First-principles data

ZrFe6Ge6 (0001) (P6/mmm), terminated by 2 Ge over Ge and, on the other side, terminated by Ge over 3 Fe; DFT (r2SCAN); average surface energy of the two slab faces 1.37 J/m^2; mean tensile surface stress τ (in-plane average) 2.7 N/m
Hg2Cd2ZnSe5 (001) (I-4m2), terminated by half a layer of Hg over Se and Hg and, on the other side, terminated by half a layer of Hg over Se and Cd; r2SCAN+rVV10; average surface energy of the two slab faces 0.25 J/m^2; mean tensile surface stress τ (in-plane average) 0.3 N/m
AgAlTeS (101) (I212121), terminated by Te over Al and, on the other side, terminated by Ag over S; r2SCAN+rVV10; average surface energy of the two slab faces 0.54 J/m^2; mean tensile surface stress τ (in-plane average) 0.0 N/m
TbCu4Al8 (110) (I4/mmm), terminated by half a layer of Al over 2 Al and 2 Cu and, on the other side, terminated by half a layer of Al over TbCu2; DFT (r2SCAN); average surface energy of the two slab faces 1.43 J/m^2; mean tensile surface stress τ (in-plane average) 2.0 N/m
Sc5SeS4 (011) (Immm), terminated by Sc over S, Sc, S, Sc, S, Sc and S and, on the other side, terminated by Se over Sc; DFT (r2SCAN); average surface energy of the two slab faces 0.81 J/m^2; mean tensile surface stress τ (in-plane average) 1.3 N/m
Nb3VSe6 (P6322), (10-11) surface, ending in Se over Nb, Se, Se, Nb, Se, Se, Nb, Se and V and, on the other side, ending in Se over Nb, Se, Se, Nb, Se and V; DFT (r2SCAN); average surface energy of the two slab faces 1.26 J/m^2; mean tensile surface stress τ (in-plane average) 0.5 N/m
Sm2Co7B3 (10-11) (P6/mmm), terminated by Sm over CoB and 3 Co and, on the other side, terminated by CoB over 3 Co; DFT (r2SCAN); average surface energy of the two slab faces 2.28 J/m^2; mean tensile surface stress τ (in-plane average) 1.4 N/m
Al7BN8 (010) (Cm), terminated by N over Al4N2 and, on the other side, terminated by Al3BN4 over N; DFT (r2SCAN); average surface energy of the two slab faces 2.16 J/m^2; occupied surface-state energy relative to the VBM 0.24 eV; offset of the empty surface band minimum below the bulk CBM 0.75 eV; mean tensile surface stress τ (in-plane average) -0.7 N/m